First-principles data

HSE06 ΔSCF predicts that a Si atom (bonded to 4 O at 1.58 to 1.79 Å; 5.2 Å from the defect's centre; 4.5 Å into the amorphous SiO2 from the interface) at an O vacancy with added 2 H (charge +4; 0.2 Å into the amorphous SiO2 from the interface) in a stack of a-SiO2 on a-InGaZnO4 (model 2) (remark: atoms' shifts narrowly missed their lab check; one small model of the interface; atoms move off their sites; the passivant doesn't stay bonded at the defect; the frozen core made Si's shifts 12% too large in test molecules) has a Si 2p core-electron binding energy shift (ΔCEBE), zeroed at the interior average of the amorphous SiO2 film without the defect of 2.35 eV.
r²SCAN+rVV10 predicts that SiH2Cl2 adsorbed on the unterminated zinc blende ZnS(110) surface (molecular adsorption, coverage 0.82 nm⁻²) has a net atoms-in-molecules (Bader) charge on the adsorbate of 0.03 e and a ΔE_vac on adsorption of -0.71 eV.
HSE06 on r²SCAN geometries gives an In atom (bonded to 6 O; 3.84 Å from the defect) at an O vacancy holding one H (charge +1; as H on metal; the missing O was bonded to 1 In and 2 Ga; nearest metals Ga at 1.7 Å, Ga at 2.1 Å, In at 2.5 Å, Ga at 3.0 Å and Zn at 3.6 Å) in amorphous phase of In-Ga-Zn-O with 3:2:1 cation stoichiometry (remark: such values missed their lab check, which had only other elements; a learned potential made the glass) a ¹¹⁵In nuclear quadrupole coupling constant (C_Q) of 132 MHz.
rev-vdW-DF2 predicts that the reaction Cu(dmap)2* → Cu(dmap)* + dmap* on Al-terminated θ-CuAl2(001) precovered with 16.4 H per nm² (1.83 nm² cell, dmap: 1-dimethylamino-2-propoxide) (remark: the surface itself rearranges; the layer rearranges into a higher form than its reference, and a lower one may exist; may include a further rebuilding of the surface) has a Cu-O separation at the saddle point for the dissociating bond of 2.43 Å, a rigid-slab imaginary frequency at the first-order saddle point, given as a positive number of 31 cm⁻¹, a net QTAIM charge on the adsorbate in the transition state of -1.89 e and a ZPE correction to Ea,fwd of -0.01 eV.
HSE06 on r²SCAN geometries predicts that a Zn atom (bonded to 4 O; 3.67 Å from the defect) at two interstitial H from a split H2 (charge 0; as one H on metal and a hydroxyl; the metals nearest to either H are Zn at 1.6 Å, Zn at 2.4 Å, In at 2.5 Å, Zn at 2.6 Å and In at 2.7 Å) in amorphous indium zinc oxide with an atomic In:Zn ratio of 2:1 (remark: such values missed their lab check; a learned potential made the glass; the sign means little, as η is near 1) has an electric quadrupole interaction constant C_Q(⁶⁷Zn) of -20.5 MHz.
HSE06 on r²SCAN+rVV10 geometries predicts that a vertical stack of monolayer ZrS2 (top) and polar monolayer CuGaP2Se6 (bottom) (cells: √3×√3 on 1×1, rotation: 30°, strained to fit: polar layer, its dipole: away from ZrS2, its contact side: without Cu) (remark: not checked against measurements) has a theoretical electronic band gap of 1.37 eV.
r2SCAN predicts that Ti2AlC (space group P6_3/mmc) (MAX phase, shear system (0001)[1-100], all other stress components held at zero) has an E_strain at shear strain γ = 12.2% of 66.0 meV atom⁻¹, an E_strain at shear strain γ = 12.7% of 69.7 meV atom⁻¹, an E_strain at shear strain γ = 13.1% of 73.3 meV atom⁻¹ and an E_strain at shear strain γ = 14% of 80.1 meV atom⁻¹.
r²SCAN with half a core hole predicts that an O atom (neighbours Ga at 1.82 Å (which has 4 O), Ga at 1.83 Å (4 O), Zn at 1.97 Å (4 O)) in amorphous phase of In-Ga-Zn-O with 1:3:2 cation stoichiometry (pristine, quenched model 5, 1 eV broadening, energies calibrated against the measured ZnO peak) (remark: not checked against measurements; a learned potential made the glass) has an O K-edge XAS peak cross-section (1st of 2 peaks) of 1.63 Mb and a cross section at the 2nd of 2 maxima in the O K-edge NEXAFS of 0.52 Mb.
optB88-vdW//rev-vdW-DF2 gives CH3CH(CH3)OH* → CH3CH(CH2)OH* + H* on Ir(111) with 2.5 Me-amd per nm² (1.61 nm² cell, Me-amd: N,N'-dimethylacetamidinate) (remark: the same calculation in rev-vdW-DF2 missed its lab check on clean surfaces' barriers; it binds differently on the clean surface; the clean surface's cell may differ in width) a transition-state energy relative to that on the clean surface, both referenced to the gas phase of 0.35 eV.
HSE06 ΔSCF on r²SCAN+rVV10 geometries gives an O atom (bonded to C and Si, and to Zr of the surface) of intact adsorbed SiMe3(OMe) on hydroxylated (-111) surface of monoclinic ZrO2 with 4.5 bridging OH groups per nm² (adsorbed at a surface density of 0.75 × 10¹⁴ per cm²) (remark: not checked against measurements; a bond of the surface opens) a core-level O 1s binding-energy shift (relative to O bonded to C and Si in gaseous SiMe3(OMe)) of -0.05 eV.
HSE06 on r²SCAN geometries gives ZnO:Hf (P63mc, [Hf] = 2.6×10²¹ cm⁻³, 6.25% of Zn sites) (ordered neutral dopants, r2SCAN lattice parameters of the pristine host, site symmetry 3m, spin-orbit coupling neglected) (remark: this method missed its lab check; another form is close in energy, and other methods may prefer it) a theoretical host band gap change from the same number of free electrons alone (jellium countercharge, no dopant atoms) of -0.489 eV, an absorption-edge blueshift for the pristine host with as many added electrons and a uniform compensating background of 2.499 eV, an electron optical effective mass (undoped host, same electron concentration, jellium background) of 0.632 m₀ and an unscreened ħω_p (undoped host, same electron count, jellium background) of 3.40 eV.
optB88-vdW//rev-vdW-DF2 gives the decomposition of Mo(PF3)3* to Mo(PF3)2* + PF3* on the Si-terminated (10-11) facet of hexagonal-phase MoSi2 (remark: the same calculation in rev-vdW-DF2 missed its lab check) an ETS − EIS, with the adsorbed reactant as initial state of 1.56 eV.
harmonic transition-state theory on optB88-vdW//rev-vdW-DF2 predicts that the rearrangement of adsorbed Ta(NH3)I to adsorbed Ta(NH2)(HI) on the N-terminated (10-11) surface of ε-TaN (remark: the same calculation in rev-vdW-DF2 missed its lab check on barriers; the path's real top is probably higher; only an estimate, as no saddle converged) has a log10 of the forward rate coefficient in s⁻¹ at 200 °C of -3.8, a log10 of the forward rate coefficient in s⁻¹ at 300 °C of -1.0, a log10 of the forward rate coefficient in s⁻¹ at 400 °C of 1.0 and a log10(k_−1/s⁻¹), reverse step, T = 300 °C of 9.6.
DD-r²SCAN predicts that the Ti_Hf–Al_Hf pair in HfO2 (space group Pca2_1) (lowest formation energy configuration for each q) (remark: the pair may not be bound; not checked against measurements) has a (-2/-3) charge transition level above the VBM of 5.67 eV, a pressure dependence of the (-2/-3) level above EV, d(ET − EV)/dP of 26 meV/GPa and a pressure coefficient of the depth of the (-2/-3) charge transition level below the conduction band edge of -14 meV/GPa.
PBE0-D3(BJ)//ωB97X-D3(BJ) gives the gas-phase dissociative ionization e⁻ + As(NH2)(NHtBu)2 → As(NH2)(NHtBu)⁺ + NHtBu + 2 e⁻ (remark: not checked against measurements) a thermochemical onset at 0 K of 8.56 eV.
B3LYP-D4/C-PCM predicts that the first transition state in the aqueous cleavage of the Ge-Ge bond of Ge(GeH3)3-GeH3 (a cluster model of germanium) by HF with H3O⁺ (3 further explicit waters, etchant at 1 mol/L, its parts already together, dissociative path; at this point: Ge-Ge breaks and 2 H transfers) has a Ge–Ge_LG distance (LG: leaving group) of 2.713 Å and an imaginary-mode frequency νi (magnitude) of 1080 cm⁻¹.
r²SCAN+rVV10 gives a short-circuited NiAl(001)/Ga0.67Sc0.33N(0001)/NiAl(001) capacitor with a wurtzite film and Ni-terminated electrodes (thickness 8 cation planes, zigzag-chain ordered alloy (minority cation), CsCl-type NiAl electrodes strained to the film's lattice, abrupt monodomain model, planes counted from the electrode P points away from) (remark: not checked against measurements) an out-of-plane component of the cation–anion relative polar displacement for cation layer 7 of 0.57 Å and an out-of-plane component of the cation–anion relative polar displacement for cation layer 8 of 0.61 Å.
harmonic transition-state theory on optB88-vdW//rev-vdW-DF2 predicts that SiCl3F(ads) → SiCl2F(ads) + Cl(ads) on NiSi(010) (Ni/Si termination, b < a < c) (remark: the same calculation in rev-vdW-DF2 missed its lab check on barriers) has a log10 of the forward rate coefficient in s⁻¹ at 200 °C of 5.3, a log10 of the forward rate coefficient in s⁻¹ at 300 °C of 6.5, a log10 of the forward rate coefficient in s⁻¹ at 400 °C of 7.4, a log10 of the site-normalized backward rate constant in s⁻¹ at unit coverages, 300 °C of -2.9 and a log10 of the reaction probability per incident gas molecule at 300 °C of -5.7.
r²SCAN+rVV10 predicts that the reaction O-Hf(C5H5)(NMe2)2* + H2O → O-Hf(C5H5)(NMe2)(OH)* + HNMe2 (co-reactant's ligand exchange; following O-H* + HfCp(NMe2)3 → O-Hf(C5H5)(NMe2)2* + HNMe2; the grafted Hf is bonded to two O of the surface) on amorphous InGaZnO4 with 6.9 OH per nm² (1.16 nm² cell) (remark: not checked against measurements; one patch of a glass that a learned potential made) has an adsorption energy before reaction, E(adsorbed) − E(separated) of -0.99 eV, a reaction energy from separated reactants to separated products of 0.50 eV, a reaction energy ΔE, separated reactants → separated products, at the most favorable site found of -0.53 eV, an E_rxn with the gaseous product still adsorbed, relative to the separated reactants of -1.32 eV and an energy needed to release the adsorbed product into the gas phase of 1.81 eV.
r2SCAN gives Ca dissolved interstitially in a-Si:H with 10% H (+2 charge state, average over supercells) (remark: not checked against measurements; a learned potential made the glass; a saddle is unconfirmed; a lower path may be missing) a barrier for 10 Å migration out of its deepest site of 2.31 eV.
PBEsol ΔSCF on r²SCAN geometries gives the Ta_Hf–Al_Zr pair in HfZrO4 (space group Pc) (polar orthorhombic phase, Hf and Zr in alternate (001) planes, charge 0, atom: Al with 6 O at 1.90 to 2.10 Å, part of the defect) (remark: such values missed their lab check, which had only other elements) an Al 2p XPS chemical shift vs. Al on the Hf site (q = -1) of 0.06 eV.
r2SCAN gives C trapped at a vacancy of Mo in Mo3Al (space group Pm-3n) (C next to 4 Mo and 2 Al) (remark: not checked against measurements) a ZPE-uncorrected E_bind(C_i–vacancy) with attraction taken as positive of 1.76 eV and a ZPE-corrected binding energy of interstitial carbon to the vacancy (positive for attraction) of 1.80 eV.
PBEsol on HSE06 geometries predicts that B on C's site next to S on C's site in C (space group Fd-3m) (charge 0, spin 1/2, about Cs symmetry, nucleus: C with 3 C at 1.50 to 1.55 Å and 1 S at 1.70 Å, 1.7 Å from the atom with the most spin, mean of 2 alike) has a ¹³C Fermi contact term a of 95.1 MHz, a ¹³C anisotropic hyperfine parameter b (A∥ = a + 2b) of 8.71 MHz and an integrated spin magnetization in the atom's Voronoi volume of 0.092 electrons.
LC-ωPBE-D3(BJ)/SMD//B3LYP-D4 gives the NH3-aided aqueous reaction of water with the SiCN model cluster Si(CH3)3-NHSiH3 that breaks the Si–N bond (extra explicit waters: 3, etchant: 1 M, mechanism: associative) (remark: this method missed its lab check) a free energy of the pre-reaction complex with respect to the isolated reactants at 25 °C of 27.8 kJ/mol, a G(TS1) − G(separated reactants) for Si–O formation at 25 °C of 115.8 kJ/mol, a G(adduct intermediate) − G(separated reactants) at 25 °C of 110.1 kJ/mol and a Gibbs energy ΔG of the post-reactive complex relative to the reactants at infinite separation (25 °C) of -6.1 kJ/mol.